DFT results

hexagonal boron nitride, N-on-B antisite, at the measured lattice, charge -1, spin 1/2, about Cs symmetry, nucleus: N with 2 N at 1.42 Å, part of the defect and with the most spin | DD-PBE0 on HSE06 geometries (remark: a lower, rearranged state exists) | isotropic ¹⁴N hyperfine coupling a 54.0 MHz | axial ¹⁴N hyperfine coupling b (A∥ = a + 2b) 38.2 MHz | quadrupole coupling eQVzz/h of ¹⁴N 4.88 MHz | net spin on the atom (in its Voronoi cell) 0.622 electrons
α-gallium nitride, Pd at the Ga position, charge 0, spin 3/2, about C3v symmetry, nucleus: N with 3 Ga at 1.93 to 1.94 Å and 1 Pd at 2.09 Å, 2.09 Å from the atom with the most spin, mean of 4 alike | DD-PBE0 on HSE06 geometries | isotropic ¹⁴N hyperfine coupling a 10.7 MHz | axial ¹⁴N hyperfine coupling b (A∥ = a + 2b) 4.18 MHz | quadrupole coupling eQVzz/h of ¹⁴N 0.94 MHz | net spin on the atom (in its Voronoi cell) 0.327 electrons
β-silicon nitride, Pd at the Si position, charge -1, spin 3/2, about Cs symmetry, nucleus: N with 3 Si at 1.72 to 1.73 Å, 4.49 Å from the atom with the most spin | PBEsol on HSE06 geometries (remark: the ground state is unsure) | isotropic ¹⁴N hyperfine coupling a 1.57 MHz | axial ¹⁴N hyperfine coupling b (A∥ = a + 2b) 0.51 MHz | quadrupole coupling eQVzz/h of ¹⁴N -2.06 MHz | net spin on the atom (in its Voronoi cell) 0.029 electrons
α-alumina [#167], Hf at the Al position neighboring N at the O position, charge -1, spin 1/2, about C1 symmetry, nucleus: N with 3 Al at 1.82 to 1.92 Å and 1 Hf at 2.05 Å, part of the defect, 2.05 Å from the atom with the most spin | DD-PBE0 on HSE06 geometries | isotropic ¹⁴N hyperfine coupling a -1.17 MHz | axial ¹⁴N hyperfine coupling b (A∥ = a + 2b) 0.31 MHz | quadrupole coupling eQVzz/h of ¹⁴N -1.33 MHz | net spin on the atom (in its Voronoi cell) 0.000 electrons